[DD-PBE0 on HSE06 geometries] monoclinic zirconium(IV) oxide (P21/c), nearest-neighbor Al_Zr–Y_Zr pair, charge -1, spin 1/2, about C1 symmetry, nucleus: Zr with 7 O at 2.03 to 2.35 Å, 2.17 Å from the atom with the most spin (remark: this charge is never the stable one; the isotropic part lacks core polarization): ⁹¹Zr dipolar hyperfine term T (A∥ = a_iso + 2T) = -0.82 MHz